Q: What does r2SCANh give for ZnMgO2 (R-3m, #166) (remark: doubtful: it includes the strain energy of another functional's geometry)?
A: The total energy with respect to the C2/m-ordered phase is 2.426 meV/atom.